Simulation summary

| compound | space group | system | theory | volume [Å³ per atom] |
|---|---|---|---|---|
| IrNi2ZnB | P4/mmm | - | optB86b-vdW | 12 |
| Ag2In2STe3 | C2, monoclinic | at p = 1.5 GPa | r²SCAN | 30 |